Task: estimate the DD-PBE0 on HSE06 geometries result for Ir on Hf's site in monoclinic HfO2 [P21/c] (charge 0, spin 1/2, about C1 symmetry, nucleus: Ir with 6 O at 1.94 to 2.13 Å, part of the defect and with the most spin).
Answer: Voronoi spin population of the atom 0.741 electrons

Task: estimate the PBEsol on HSE06 geometries result for the complex formed by phosphorus at the carbon position and magnesium at the silicon position in 4H-SiC (4H polytype, charge +1, spin 1, on the quasi-cubic site of C and the quasi-cubic site of Si, about Cs symmetry, nucleus: Si with 4 C at 1.86 to 1.92 Å, 1.89 Å from the atom with the most spin, mean of 2 alike).
Answer: Voronoi spin population of the atom 0.013 electrons